Computed values

compound, space group, system, functional, remark, result
AlN(10-10) with all Al on-top sites singly occupied by NH2 and all N on-top sites by H, -, "band of the rock of NH2 bonded to Al (6 modes per cell) at the reacting site before the step N-H* + HfCl4 → N-HfCl3* + HCl, 0.9 nm² per periodic cell", r²SCAN+rVV10, -, harmonic wavenumber (intensity-weighted mean) 730 cm-1; harmonic wavenumber with D in place of H 542 cm-1
β-Si3N4(0001) with 6.0 NH2 and 6.0 NH per nm², -, "band of the Si-N stretch of NH2 bonded to Hf and Si (2 modes per cell) at the reacting site after the step N-HfCl(NH2)2* + NH3 → N-Hf(NH2)3* + HCl (earlier: HfCl4 binds at N-H and loses Cl as HCl, then NH3 replaces the grafted group's Cl with NH2, releasing HCl (twice)), 1.5 nm² cell", r²SCAN+rVV10, "such values missed their lab check in r2SCAN+rVV10; the product may have lower forms; less sure, as it couples to atoms that were held", harmonic wavenumber (intensity-weighted mean) 790 cm-1; harmonic wavenumber with D in place of H 742 cm-1
α-cristobalite SiO2(101) with a single-silanol density of 4.9 nm⁻², -, "band of the torsion of OH bonded to Si (one mode per cell) at the reacting site before the step Zn-O-H* + Hf(NMe2)4 → Zn-O-Hf(NMe2)3* + HNMe2 (earlier: ZnMe2 binds at O-H and loses Me as CH4, then H2O replaces the grafted group's Me with OH, releasing CH4), 1.6 nm² per periodic cell", DFT (PBEsol), such values missed their lab check in r2SCAN+rVV10, harmonic wavenumber 1020 cm-1
bare molybdenum (110) substrate, -, "band of the C-H stretch of CH3 bonded to three Mo (one mode per cell) at the reacting site after the step OMe* → O* + CH3* (earlier: OMe is adsorbed alone), 1.1 nm² per periodic cell", DFT (PBEsol), such values missed their lab check in r2SCAN+rVV10; the product may have lower forms, harmonic wavenumber 2960 cm-1
"H-saturated Si(100)-2×1 (two H per dimer, one on each Si)", -, "band of the rock of CH3 bonded to C (mixed with the C-C stretch of CH3 bonded to C; rock of CH2 bonded to C and N; the higher in wavenumber of 2 such; 7 modes per cell) at the reacting site after the step Si-H* + Hf(NEt2)4 → Si-Hf(NEt2)3* + HNEt2, 1.2 nm² per periodic cell", rev-vdW-DF2, the product may have lower forms, harmonic wavenumber (intensity-weighted mean) 1067 cm-1
bare ruthenium (0001) substrate, -, "band of the skeletal bend at N bonded to two C and two Ru (mixed with the rock of CH3 bonded to N; the higher in wavenumber of 2 such; one mode per cell) at the reacting site before the step SiMe3* → SiMe2* + Me* (earlier: SiMe3(NMe2) dissociates at its bond to NMe2), 1.0 nm² per periodic cell", r²SCAN+rVV10, such values missed their lab check in r2SCAN+rVV10, harmonic wavenumber 511 cm-1; harmonic wavenumber with D in place of H 434 cm-1
diamond-cubic Ge, Fd-3m, "vacancy of Ge next to interstitial F, at the measured lattice, charge -1, C1 but nearly Cs symmetry, local vibrational mode: the only one, mainly a stretch of Ge-F", r2SCAN meta-GGA, the ground state's spin is unsure; a nearby empty level may soften the modes too much; another spin is lower in r2SCAN, "harmonic wavenumber 569 cm-1; harmonic wavenumber (64-site cell, one k-point) 560 cm-1"
3C-SiC, -, "nearest-neighbor N_C–H_i pair, 3C polytype, charge 0, C2v symmetry, local vibrational mode: the 4th highest of 4, in a phonon gap", r2SCAN meta-GGA, "its lab check passed, but had no case like this", harmonic wavenumber 671 cm-1
wurtzite GaN, P63mc, "B on Ga's site next to interstitial F, charge 0, C1 but nearly Cs symmetry, local vibrational mode: the highest of 7, shared by the defect's B and F", r2SCAN meta-GGA, -, harmonic wavenumber 1087 cm-1; harmonic wavenumber (¹⁰B in place of ¹¹B at the defect's B) 1123 cm-1
hydroxylated monoclinic HfO2(-111) slab carrying 2.3 bridging and 2.3 terminal OH groups per square nanometer, -, "band of the Hf-O stretch of OH bonded to two Hf (mixed with the bend of OH bonded to two Hf; the higher in wavenumber of 2 such; one mode per cell) at the reacting site after the step O-H* + HfBr4 → O-HfBr3* + HBr, 1.3 nm² per periodic cell", r²SCAN+rVV10, "such values missed their lab check in r2SCAN+rVV10; the product may have lower forms; less sure, as it couples to atoms that were held", harmonic wavenumber 607 cm-1
cubic Y2O3, "Ia-3, No. 206", "N_O, charge +4, C1 symmetry, local vibrational mode: the highest of 3", r2SCAN meta-GGA, "its lab check passed, but had no case like this", harmonic wavenumber 1079 cm-1; harmonic wavenumber (¹⁵N in place of ¹⁴N at the defect's N) 1057 cm-1